DFT results

We ran transition-state theory on rev-vdW-DF2//r2SCAN+rVV10 on benzotriazole adsorbed on a-SiO2 with an OH site density of 4.1 sites/nm² (1.45 nm² cell) (remark: not checked against measurements; one patch of a glass that a learned potential made; the slab has a lower form) and found that its Arrhenius activation energy of molecular desorption (250 °C) is 1.28 eV, its log10 of the rate constant of molecular desorption in s⁻¹ (150 °C) is 3.4, its log10 of the rate constant of molecular desorption in s⁻¹ (250 °C) is 6.4, its log10 of the rate constant of molecular desorption in s⁻¹ (350 °C) is 8.3 and its log10 of the rate constant of molecular desorption in s⁻¹ (450 °C) is 9.7.
We ran r2SCAN ΔSCF on r2SCAN+rVV10 geometries on an N atom (in C6H23HfN6Ti; bonded to 2 H, Hf and Ti) of the adsorbed product of the step Hf-N-H* + Ti(NMe2)4 → Hf-N-Ti(NMe2)3* + HNMe2 (earlier: HfCl4 binds at N-H and loses Cl as HCl, then NH3 replaces the grafted group's Cl with NH2, releasing HCl (three times)) on β-Si3N4(0001) with 6.0 NH2 and 6.0 NH per nm² (coverage 0.67 per nm²) (remark: its lab check passed, but had no case like this; the product may have lower forms) and found that its core-level N 1s binding energy (from the vacuum level of the adsorbate-free surface, calibrated to one measured line) is 401.06 eV, its core-level N 1s binding-energy shift (relative to the substrate's own line) is 0.64 eV, its initial-state part of the N 1s shift (relative to the substrate's own line) is 0.11 eV and its final-state (screening) part of the N 1s shift (relative to the substrate's own line) is 0.53 eV.
We ran r2SCAN+rVV10 on single W atom on freestanding pristine hexagonal bilayer SiO2 (at the transition state for passing through) (remark: the top is a crossing of two electronic states) and found that its distance from the sheet's mid-plane is 1.87 Å, its Bader charge of W is 0.23 e, its Hirshfeld moment of W is 3.35 μB, its net spin moment is 4 μB, its shortest W-O distance is 2.47 Å and its shortest W-Si distance is 3.05 Å.
When the reaction MoO2Cl2 → MoO2Cl* + Cl* at a full inhibitor layer of acetylacetone (enol) (bound by Hacac → C5H7O2* + ½ H2; 2.7 per nm²) on bare cobalt(0001) (1.47 nm² cell) is calculated with optB88-vdW//r2SCAN+rVV10 (remark: not checked against measurements), the reaction energy (from the separated reactants to the adsorbed products) is -0.61 eV.